Computed values

β-Si3N4, native nitrogen interstitial, total magnetic moment 0 μB for q = +1 and 1 μB for q = 0
functional: DD-r2SCAN + one-dimensional multiphonon theory with HSE06 coupling
remark: other routes probably dominate; such values missed their lab check badly, and real capture can be far faster
σp(T = 300 K) for direct multiphonon capture of a hole at a defect of charge 0: 8.7e-18 cm²

monoclinic HfO2, calcium substituting for hafnium, total magnetic moment 1 μB for q = -1 and 0 μB for q = -2
functional: HSE06 + one-dimensional multiphonon theory
remark: one charge is never the lowest (negative U); the host also self-traps holes; from an extrapolated curve; near or past the s-wave limit, so it only shows fast capture; such values missed their lab check badly, and real capture can be far faster
σp(T = 300 K) for direct multiphonon capture of a hole at a defect of charge -2: 4.1e-12 cm²
σp(T = 150 K) for direct multiphonon capture of a hole at a defect of charge -2: 9.2e-12 cm²
σp(T = 450 K) for direct multiphonon capture of a hole at a defect of charge -2: 2.4e-12 cm²
direct multiphonon hole capture coefficient at 300 K for the defect in charge state -2: 2.7e-05 cm³/s
activation energy of the hole capture cross section near 300 K for charge state -2: -0.03 eV